{"compound": "B6As", "space_group": "R-3m", "system": "neutral O interstitial, 56-atom cell, As-rich", "method": "MACE-MPA-0+D3(BJ) (machine-learned potential)", "remark": "doubtful", "E_f [eV]": -1.95}
{"compound": "Co2CdSi", "space_group": "P4/mmm", "system": "(110) surface, 7.9 Å film", "method": "DFT-PBE", "work function Φ [eV]": 4.51}
{"compound": "CdPbTe2", "space_group": "R3m", "method": "MACE-MPA-0+D3(BJ) (machine-learned potential)", "remark": "doubtful: it relaxed to a cell whose proportions differ from the given one's by over 8%", "formation energy [eV atom⁻¹]": -0.14}
{"compound": "Mo2S3Se4TeW2", "space_group": "Pm", "method": "PET-OMAD-S+D3(BJ) (machine-learned potential)", "formation energy [eV atom⁻¹]": -0.73}
{"compound": "Cd3SSe2", "space_group": "P-3m1", "system": "Al substituting for Cd (next to 6 Se), 1 in 12", "method": "DFT-PBEsol", "near-Fermi-level density of states (DOS, window half-width ≈ 0.4 eV) [states/eV per atom]": 0.084}
{"compound": "NbS2Se2Sn", "space_group": "Cm", "system": "2D sheet, 2 ML", "method": "rev-vdW-DF2", "energy of cleavage [J/m^2]": 0.39}
{"compound": "CdHgSSe", "space_group": "R3m", "method": "DFT-r2SCAN", "volume [A^3/atom]": 27.5}
{"compound": "LaRhSi3(100)", "space_group": "I4mm", "system": "8.5 Å slab", "method": "DFT-PBE", "work function Φ [eV]": 3.96}
{"compound": "O2Si", "space_group": "P1", "system": "silicon-site aluminum (AlSi) (site 3 of 4), substitution level 1/8", "method": "revPBE", "total spin magnetic moment of the cell [μ_B]": 1, "largest atomic spin magnetic moment [μ_B]": 0.295}
{"compound": "CuScSe2", "space_group": "I-42d", "system": "(110) surface, 6.0 Å film", "method": "DFT-PBEsol", "computed band gap [eV]": 1.16}
{"compound": "MgO6Ta2", "space_group": "Pmn21", "system": "oxygen-site nitrogen (NO) (site 4 of 4), substitution level 1/24", "method": "DFT-PBEsol", "total spin magnetic moment of the cell [μ_B]": 1}
{"compound": "MoN2Ta", "space_group": "P3", "system": "molybdenum-site vanadium (site 2 of 3), substitution level 1/9", "method": "DFT-r2SCAN", "a-axis lattice constant [Å]": 5.160, "lattice parameter c [Å]": 5.734, "mean dopant-site bond length (CN = 6) [Å]": 2.105, "change in average atomic volume [%]": -0.820}